First-principles data

Calculations on an O atom (bonded to 2 In and 2 Ga; 4.00 Å from the defect) at interstitial H (charge +1; as a hydroxyl; nearest metals Ga at 2.5 Å, In at 2.6 Å, In at 2.7 Å, In at 2.9 Å and Ga at 2.9 Å) in a-InGaZnO4 with HSE06 on r2SCAN geometries (remark: such values missed their lab check; a learned potential made the glass; includes a lasting rearrangement of the glass) yield a C_Q (e²qQ/h) of ¹⁷O of -1.74 MHz.